Computed values

* Zr2Fe2Al [Cmmm]: r2SCAN meta-GGA D(EF) 0.55 per eV per atom
* orthorhombic CaYSi₄ [#71]: r2SCAN meta-GGA cell volume per atom 19.8 Å3/atom
* orthorhombic Zr₃ZnC [#63]: r2SCAN meta-GGA second-order elastic constant C11 259 GPa, second-order elastic constant C12 86.7 GPa, second-order elastic constant C13 69.6 GPa, second-order elastic constant C22 181 GPa, second-order elastic constant C23 83.8 GPa, second-order elastic constant C33 261 GPa
* Mg30CoCrO32 [P4/mmm]: HSE06 hybrid DFT theoretical band gap 1.80 eV
* Na2CdPdCl6 [P1]: r2SCAN+rVV10 number of electrons in occupied 4d states per Cd atom 10, cadmium 4d band centre (filled states only, valence band top at zero) -7.62 eV, number of electrons in occupied 4d states per Pd atom 8.8, palladium 4d band centre (filled states only, valence band top at zero) -1.69 eV, number of electrons in occupied 3p states per Cl atom 5.6, chlorine 3p band centre (filled states only, valence band top at zero) -2.54 eV
* BaSrZnTe3 [Pnma]: r2SCAN+rVV10 mh* (∥ a) 0.94 m_0, hole effective mass along c 1.1 m_0, hole effective mass along [010] 1.2 m_0
* tetragonal LiMgZnF₆ [#102]: HSE06 hybrid DFT theoretical Eg^dir 0.84 eV
* orthorhombic Tl₂MnBr₃F [#71]: r2SCAN+U+rVV10 shifted to the HSE06 gap refractive index in the long-wavelength limit 2.15, electronic dielectric constant 4.62, n at 589 nm 2.25, birefringence Δn at long wavelengths 0.096, 589 nm birefringence 0.102, νd 15